DFT results

Within RPBE ΔSCF on r2SCAN+rVV10 geometries, an I atom (bonded to 2 Ni and 2 Al of the surface) of reacted TiI4 (split into I3Ti (on Ni) and I (on Al and Ni)) on bare NiAl (110) substrate (coverage 1.08 per nm²) (remark: not checked against measurements; other products may be lower) is found to have a core-level I 3d5/2 binding-energy shift (relative to I bonded to Ti in gaseous titanium tetraiodide, after adding the adsorbate-free surface's work function) of -1.51 eV.
Within ωB97M-V/SMD//B3LYP-D4 with 12 explicit outer waters plus a DLPNO-CCSD(T) correction found without them, the aqueous equilibrium [SiO(OH)3]⁻ + C2H5NO2 ⇌ [Si(C2H4NO2)(OH)4]⁻ (ligand, in any protonation state: glycinate) (remark: not checked against measurements, and ωB97M-V/SMD's mean absolute error on binding constants is 1.8 log units) is found to have a log_10 K (25 °C) of -7.4.
Within r2SCAN+rVV10, an inhibitor layer of ethanol (bound by EtOH → C2H5O* + ½ H2) on bare Mo(110) (1.54 nm² cell, 0.7 molecules per nm²) is found to have a van der Waals surface coverage of 0.12, a largest opening diameter of 10.2 angstrom and an average height of each molecule's highest atom above the surface of 4.5 angstrom.
Within r2SCAN-D4//ωB97X-D3(BJ), the gas-phase proton-transfer reaction SiHCl₃ + HI → SiHCl₂I + HCl (remark: the same calculation in ωB97M-V missed its lab check on activation energies) is found to have a singlet TS enthalpy relative to isolated reactants (T = 298 K) of 147.1 kJ/mol.
Within optB88-vdW//rev-vdW-DF2, the reaction SiN(CH₃)₂* + H* → HN(CH₃)₂* + Si* on Si-terminated TaSi₂(101̄2) (remark: the same calculation in rev-vdW-DF2 missed its lab check; the saddle is only one stage's, and another may be higher; DFT didn't follow the whole path) is found to have an activation energy relative to the separately adsorbed reactants of 1.25 eV.
bare HfO₂(001) (monoclinic, rearranged, 0.9 O replaced per nm², 2 Br added per O removed) (1.05 nm² cell) was studied in r2SCAN+rVV10, where its Bader charge state (average net charge) of newly added Br attached to 2 Hf equals -0.67 e and its mean Br-Hf bond length for added bromine bonded to 2 Hf equals 2.756 angstrom.
substitutional F at a site 1.8 Å below the Rh(100) surface was studied in r2SCAN+rVV10 on rescaled rev-vdW-DF2 geometries (remark: the same calculation in rev-vdW-DF2 missed its lab check on pure metals; metastable, as the impurity lies over 1 eV lower away from the site), where its substitution energy of F for Rh (F referenced to gas-phase HF minus ½ H₂, Rh to solid Rh) equals 3.63 eV and its segregation energy E_seg with respect to the same type of site at a depth of 3.7 Å (negative if this site is favoured) equals 0.06 eV.
Vacancy-mediated Ag diffusion in tetragonal MoSi₂ (No. 139) (on Mo's site, paired with a vacancy of Mo) was studied in PBEsol on r2SCAN geometries (remark: not checked against measurements; an upper bound; activation energies built on it missed their lab check), where its migration energy in the (001) plane equals 6.37 eV and its upper limit on the migration energy for diffusion in all three dimensions equals 7.50 eV.
Within r2SCAN with semicore states, a Ga atom (bonded to 5 O at 1.89 to 2.13 Å) in non-crystalline InGaZnO₄ (defect-free, quenched sample 5) (remark: such values missed their lab check; a learned potential made the glass) is found to have a ⁷¹Ga NMR quadrupolar coupling parameter C_Q of -21.6 MHz.
Within r2SCAN on r2SCAN+rVV10 geometries, the reaction Si-O + H2O → Si-OH + H-O of one molecule with one Si-O bond in low-density amorphous SiO₂ (lowest found in a search over such bonds) (remark: the same calculation in r2SCAN+rVV10 missed its lab check on reaction energies; the glass is a bond-switching model) is found to have an energy change on reaction, starting from the free gas and the gas-free glass (negative when favoured) of -0.49 eV.
Within LDA, zinc blende Al0.67Sc0.33N with B on 16.7% of the cation sites (stress-free, one quasi-random Al24Sc16B8N48 cell) (remark: not checked against measurements) is found to have an a-axis lattice constant of 4.417 angstrom.
the gas-phase dissociative electron attachment e⁻ + LuS → Lu + S⁻ was studied in CCSD(T)//ωB97X-D3(BJ) (remark: not checked against measurements; includes a large, rough spin-orbit shift; an atom's spin-orbit lowering may be too small), where its 0 K thermochemical limit for the reaction equals 3.02 eV.
Within PBEsol, In at a substitutional site (In_Ag) in cubic Ag (No. 225) (remark: this method missed its lab check) is found to have a relaxation volume ΔV_rel of 4.5 Å3, a rate of change of formation energy with (111) in-plane biaxial tensile strain of -38 meV/% and a strain coefficient of the formation energy for uniaxial stress along [100], tension positive of -5 meV/%.
Within r2SCAN+rVV10//rev-vdW-DF2, the reaction Ru(C2H5)Cp(CO)2* → Ru(CH3CH)Cp(CO)2* + H* on Ru(10-11) (remark: the same calculation in rev-vdW-DF2 missed its lab check) is found to have an Ea from the adsorbed reactant of 0.35 eV and a transition-state energy referenced to the vapor-phase reactant of -3.55 eV.
near-interface regular oxygen atom, a-HfO₂ on a-In₂O₃ (2.4 Å into the amorphous In2O3 from interface 1, total charge +1, reaction: O-H → H on another O, sought towards the channel's middle) was studied in HSE06 + transition-state theory with a kT/h prefactor (remark: one path at one site in one model; not checked against measurements), where its log10 kf (kf in s⁻¹, ZPE-corrected) at 125 °C equals 10.7, its log10 kf (kf in s⁻¹, ZPE-corrected) at 400 °C equals 11.9, its zero-point-corrected log10 of the reverse reaction rate in s⁻¹ at 125 °C equals -5.0 and its zero-point-corrected log10 of the reverse reaction rate in s⁻¹ at 400 °C equals 2.5.
Within r2SCAN+rVV10, a surface Ga atom (bonded to 3 As, and to O of the adsorbate; 0.5 Å below the adsorbate-free surface's top heavy atom) beside intact adsorbed MeOH on bare GaAs(110) (coverage 0.74 per nm²) is found to have a shortest Ga–As bond length of 2.43 angstrom, a longest Ga–As bond length of 2.45 angstrom and a bond length between surface Ga and adsorbate O of 2.09 angstrom.